Simulation summary

DFT-r2SCAN run on ZnIrCoGe in #216, 193Ir Mössbauer spectrum finished: QS(Ir) = 0.01 mm/s, EFG V_zz (Ir) = 0.034 ×10²¹ V/m², EFG asymmetry parameter η at the Ir site = 0.00
r2SCAN with spin–orbit coupling run on CoFeHf₂ in #123 finished: magneto-crystalline anisotropy energy density K_MCA = -0.31 MJ/m³, magnetocrystalline energy = -0.060 meV per magnetic atom
DFT-r2SCAN run on Co2TeO3 in C2/c finished: antiferromagnetic transition temperature = 86 K, mean-field ordering temperature = 166 K, Θ_CW = -190 K, magnon bandwidth W = 33 meV, max. magnon speed = 14 km/s, slowest magnon speed = 3.9 km/s
r2SCAN with spin–orbit coupling run on TiNb2Sn in P42/mmc finished: Ti orbital magnetic moment (spin quantization axis along c) = -0.022 Bohr magnetons, titanium orbital moment m_orb for S ∥ a = -0.023 Bohr magnetons
r2SCAN+rVV10 with HSE06 band edges run on I-42d CdSnP2(100) on I-42d ZnSnAs2(100), fit 2 (remark: not checked against measurements) finished: valence-band edge of CdSnP₂ above that of ZnSnAs₂ = -0.46 eV, conduction-band edge of CdSnP₂ above that of ZnSnAs₂ = 0.10 eV
r2SCAN with spin–orbit coupling run on Ni₂FeTi in #123 finished: magneto-crystalline anisotropy energy density K_MCA = 0.23 MJ/m³, magnetocrystalline energy = 0.068 meV per magnetic atom, anisotropy field = 1.3 T, magnetic hardness parameter = 1.18, BH_max limit = 42 kJ/m³
r2SCAN with HSE06 band edges run on BaGeSi₃O₉ in #188, Si antisite on the Ge site, in the growth that favours it most finished: energy of defect formation with the Fermi level at the gap centre = 0.21 eV
r2SCAN+rVV10 run on InAu₂BaS₄ in #23 finished: Au quadrupolar coupling constant C_Q (absolute value) = 378 MHz, highest-frequency Au NQR line = 190 MHz
DFT-r2SCAN run on Pt3Au2 in R-3m, 197Au Mössbauer spectrum finished: QS(Au) = -0.26 mm/s, EFG V_zz (Au) = -2.49 ×10²¹ V/m², EFG asymmetry parameter η at the Au site = 0.00
r2SCAN+rVV10 shifted to the HSE06 gap run on HgCsSbTe₃ in #36 finished: photon energy at which the direct absorption coefficient reaches 10 μm⁻¹ = 1.88 eV
G0W0 from PBE run on chalcopyrite GaCuSe₂, on the r2SCAN structure finished: calculated minimum direct band gap = 1.10 eV [lab value: band gap = 1.67 eV (chalcopyrite)]
DFT-r2SCAN run on amorphous Sc0.9Y0.1O1.5 on 4H-SiC (remark: a learned potential made the glass) finished: mass density of the insulator = 3.892 g/cc, ε_inf (insulator) = 4.216
DFT-r2SCAN run on AuRh₄Ti₃ in #123 finished: EFG V_zz (Au) = -2.78 ×10²¹ V/m², EFG asymmetry parameter η at the Au site = 0.00, Au quadrupolar coupling constant C_Q (absolute value) = 36.7 MHz, highest-frequency Au NQR line = 18.4 MHz
r2SCAN+rVV10 with HSE06 band edges run on P2/c YTaO4(001) on R-3m Bi2Te3(0001) finished: valence-band edge of YTaO₄ above that of Bi₂Te₃ = -3.05 eV, conduction-band edge of YTaO₄ above that of Bi₂Te₃ = 2.49 eV
DFT-r2SCAN run on Ir₂Ni₄Ca in #139, 193Ir Mössbauer spectrum finished: QS(Ir) = 0.28 mm/s, EFG V_zz (Ir) = 1.81 ×10²¹ V/m², EFG asymmetry parameter η at the Ir site = 0.00
DFT-r2SCAN run on TiAuSi in Pnma finished: EFG V_zz (Au) = -8.90 ×10²¹ V/m², EFG asymmetry parameter η at the Au site = 0.87
r2SCAN with HSE06 band edges run on Sr2VN3 in C2/c, W on V's site, in the growth that favours it most (remark: further charges may be stable) finished: defect formation energy ΔH_D,q (q = 0, E_F = E_V) = 0.61 eV
DFT-r2SCAN run on Pt₃Ba₇ in #186 finished: EFG V_zz (Pt) = 10.3 ×10²¹ V/m², EFG asymmetry parameter η at the Pt site = 0.00
DFT-r2SCAN run on ZnIrMg in #74 finished: universal anisotropy index A^U = 0.48
r2SCAN with spin–orbit coupling run on Pt₂MnCr in #47 finished: Mn orbital magnetic moment (spin quantization axis along c) = 0.022 Bohr magnetons, manganese orbital moment m_orb for S ∥ a = 0.024 Bohr magnetons
DFT-r2SCAN run on Ga₂PtLa in #63 finished: EFG V_zz (Pt) = 19.1 ×10²¹ V/m², EFG asymmetry parameter η at the Pt site = 0.75
HSE06 with a spin-orbit shift run on PbBi2Te4 on MoTe2 (remark: unreliable, as it has next to no gap) finished: calculated band gap E_g of MoTe₂ = 1.367 eV, calculated band gap E_g of PbBi₂Te₄ = 0.449 eV
r2SCAN with spin–orbit coupling run on Sc2MnIn in P4/mmm finished: magneto-crystalline anisotropy energy density K_MCA = 0.10 MJ/m³, magnetocrystalline energy = 0.055 meV per magnetic atom, anisotropy field = 0.63 T, magnetic hardness parameter = 0.87, BH_max limit = 35 kJ/m³
DFT-r2SCAN run on Pd₂CeGe₂ in #139 finished: per-axis rms displacement of Ce atoms from equilibrium at 0 K = 0.036 Å, per-axis rms displacement of Pd atoms from equilibrium at 0 K = 0.043 Å, per-axis rms displacement of Ge atoms from equilibrium at 0 K = 0.043 Å